{"formula": "SiO2/Si0.75Ge0.25(001) system with the in-plane lattice parameter fixed to that of Si", "case": "Ge atom (bonded to 3 Si at 2.39 to 2.72 Å and 1 Ge at 2.43 Å; 2.1 Å from the defect's centre; 7.7 Å into the Si0.75Ge0.25 from the other interface) at a Si vacancy (charge -2; 8.9 Å into the Si0.75Ge0.25 from the interface) in a stack", "xc": "HSE06", "remark": "one small model of the interface; the alloy is an ordered stand-in", "IAO atomic charge of germanium in the electronic ground state [e]": -0.17}